[HSE06 on r²SCAN geometries] amorphous multicomponent oxide with In, Ga and Zn cations in a mole ratio of 1:1:4, O atom (bonded to 1 In and 2 Zn; to 2 In and 2 Zn without the defect; 3.29 Å from the defect) at interstitial H (charge -1; as a hydroxyl; nearest metals Zn at 2.4 Å, Ga at 2.6 Å, Zn at 2.6 Å, Ga at 2.7 Å and Zn at 2.8 Å) (remark: such values missed their lab check; a learned potential made the glass; the structure isn't a minimum in HSE06; it may ionize in a larger cell; metals trap two of the electrons, and in HSE06 such forms are almost never as stable as charge +1; includes a lasting rearrangement of the glass): electric quadrupole coupling constant C_Q of the O-17 nucleus = 3.23 MHz
[r²SCAN+rVV10] a shorted capacitor of wurtzite AlN (0001) between Pt(111) electrodes, 8 cation planes thick, fcc Pt strained to fit the film, abrupt single-domain model, with 2/3 N added for each outermost cation at its top interface, polarized away from the top interface, at the interface that the polarization points toward (remark: not checked against measurements; an electrode reconstructed): d(outermost film cations–first electrode plane) = 2.37 angstrom, buckling of the interfacial electrode plane = 0.12 angstrom, QTAIM charge per unit area on the closer half of the electrode = -6.85 e/nm², average net Bader charge of the outermost N in the film = -2.35 e, height of the film's outermost N atom relative to its last cation plane = -0.62 angstrom